formula & space group & system & experiment & theory & remark & result \\
\hline
ordered V3Ge0.5Si0.5 & Pm-3 & - & - & HLE17 & - & electronic density of states near the Fermi level (within about 0.2 eV) 1.571 states/eV per atom \\
ordered CuIn0.5Ga0.5Se2 & I-4 & uniaxially strained by +2% along [110] & - & r2SCAN meta-GGA & - & average volume per atom 23.3 A^3/atom \\
MgTiPtPd & F-43m & - & - & EAM (force field) & - & average volume per atom 17.1 A^3/atom \\
Bi2Se3 & P21/m & -4.5% biaxial strain in the (100) plane & unstrained Bi2Se3 (R-3m): electronic permittivity 29 (in the basal plane) & r2SCAN meta-GGA & - & lowest optical-branch frequency at the BZ center (negative for an imaginary mode) 39.21 cm^-1; average high-frequency dielectric constant 12.75; static refractive index n(0) averaged over directions 3.570 \\
Nb3Ta2Ti & P4/mmm & uniaxially strained by +3% along [110] & - & r2SCAN meta-GGA & without LO-TO splitting & highest phonon wavenumber at q = 0 (without LO–TO splitting) 214 cm^-1 \\
SnInAgHf & Pmmm & - & - & r2SCAN meta-GGA & - & formation enthalpy -0.13 eV atom⁻¹ \\
Au4CuMg2 & I4/mmm & - & - & LDA (VWN) & doubtful & electronic density of states near the Fermi level (within about 0.2 eV) 0.342 states/eV per atom \\
Al2CuBa & R-3m & constrained to the BaPtAl2 lattice & - & DFT (PBEsol) & doubtful & unscreened plasma energy in the basal plane 5.008 eV; c-axis unscreened plasma energy 3.153 eV \\
SnHfSSe3 & P3m1 & at a pressure of 2 GPa & - & PET-OMat-S+D3(BJ) (machine-learned potential) & - & average volume per atom 23.0 A^3/atom \\
potassium auride (KAu) & Cmcm & - & - & r2SCAN meta-GGA & - & formation enthalpy -0.34 eV atom⁻¹ \\
MgLuNO & P4/mmm & (110)-plane biaxial strain: +3% & - & r2SCAN meta-GGA & doubtful: two programs disagree under PBEsol & average high-frequency dielectric constant 5.788; static refractive index n(0) averaged over directions 2.406 \\
Fe2Ca2OS2F2 & I4/mmm & - & - & PET-OMat-S (machine-learned potential) & without LO-TO splitting & highest phonon wavenumber at q = 0 (without LO–TO splitting) 576 cm^-1 \\